Calculated properties

Within r²SCAN, Sr₂Ca₄As₃F₂ (I4/mmm) is found to have a spectral width of the indefinite-permittivity range of 0.25 eV and a mean ε2 over 800–2500 nm (interband only, no Drude term) of 3.2.
SrPt₂InSi (P4/nmm) was studied in r²SCAN, where its spectral width of the indefinite-permittivity range equals 0.00 eV and its mean ε2 over 800–2500 nm (interband only, no Drude term) equals 35.
Within r²SCAN, TiFePd₄ (Cmmm) is found to have a spectral width of the indefinite-permittivity range of 0.00 eV and a mean ε2 over 800–2500 nm (interband only, no Drude term) of 35.
Within r²SCAN, YAu2Al2 (P4/nmm) is found to have a spectral width of the indefinite-permittivity range of 0.00 eV and a mean ε2 over 800–2500 nm (interband only, no Drude term) of 28.
Y₂Pd₃CuSi₄ (P4̄m2) was studied in r²SCAN, where its spectral width of the indefinite-permittivity range equals 0.00 eV and its mean ε2 over 800–2500 nm (interband only, no Drude term) equals 27.
Within r²SCAN, NiPdCuSn (I4̄m2) is found to have a spectral width of the indefinite-permittivity range of 0.00 eV and a mean ε2 over 800–2500 nm (interband only, no Drude term) of 17.
La₂Ni₂Pd (P4/mbm) was studied in r²SCAN, where its spectral width of the indefinite-permittivity range equals 0.00 eV and its mean ε2 over 800–2500 nm (interband only, no Drude term) equals 39.
Within r²SCAN, Sr2AuZn4Al3 (P-4m2) is found to have a spectral width of the indefinite-permittivity range of 0.00 eV and a mean ε2 over 800–2500 nm (interband only, no Drude term) of 33.